Calculated properties

At the r²SCAN+rVV10 level, the reaction CH2* → CH* + H* (decomposition of an adsorbed fragment; the group's H moves to a surface Si atom that is two bonds from its site) bridging the two atoms of one dimer (Si and Si) on clean Si(001)-(2×1) apart from the reaction site (2.36 nm² simulation cell) shows a H-Si distance at the transition state (a bond that the reaction forms) of 1.68 Å, a C-H distance at the transition state (a bond that the reaction breaks) of 1.91 Å and a lower bound on the transition state's imaginary frequency of 962 cm-1.